According to r2SCAN meta-GGA, Ga4PAs3 [Amm2] (-1.5% isotropic strain within the (001) plane) has a cell length a of 3.911 angstrom, a cell length b of 7.819 angstrom, a lattice parameter c of 11.36 angstrom, a density of 5.113 g/cm3, an average nearest-neighbor distance ⟨d_NN⟩ of 2.396 angstrom and a shortest bond length from P to its first coordination sphere of 2.371 angstrom.
At the PBE+U level, CoCr3O7 [R-3] shows a max. atomic spin moment m_s of 2.750 Bohr magnetons.
According to RPBE, Mg2Cd2HgSe5 [P3m1] has a m_e* of 0.10 m_0.
According to DFT (PBEsol), Ga3In5S8 [C2] has an atomic volume of 23 Å³/atom.
According to revTPSS, TiTaC2 [P-6m2] has a calculated electronic band gap of 0.0 eV.
According to DFT-LDA, purple plague (AuAl2) [Fm-3m] (remark: without LO-TO splitting) has a highest-frequency Γ mode without LO–TO splitting of 270 cm-1.
According to GFN1-xTB (tight binding), a two-dimensional crystal of Mo2W2S7Se (isotropic in-plane strain of +0.5%) has a calculated minimum vertical band gap of 1.671 eV.
According to DFT (PBE), Rh6ScC2Se2 [Pm] (remark: doubtful: it includes the strain energy of another functional's geometry) has an enthalpy of formation of -0.1 eV/atom.
According to DFT (PBE), AlGaN2 [P3m1] (+3% isotropic strain within the (0001) plane) has a calculated electronic band gap of 2.5 eV.
According to DFT (PBE), naquite (iron monosilicide) has a lowest zone-centre optic mode frequency (negative when imaginary) of 210.0 cm-1.
At the DFT (PBE) level, KNi4In2 [I4/mcm] shows an atomic volume of 18 Å³/atom.
At the DFT (PBE) level, InGaN2 [Pmc21] shows an orientationally averaged effective hole mass (harmonic average) of 0.143 m_0.